Computed values

Within r2SCAN, orthorhombic Sc3OsC4 (space group No. 71) is found to have a per-atom electron population of the occupied Sc(3d) states of 1.8, an occupied Sc 3d band centre relative to EF of -3.32 eV, a per-atom electron population of the occupied Os(5d) states of 6.8, an occupied Os 5d band centre relative to EF of -3.31 eV, a per-atom electron population of the occupied C(2p) states of 3.3 and an occupied C 2p band centre relative to EF of -4.81 eV.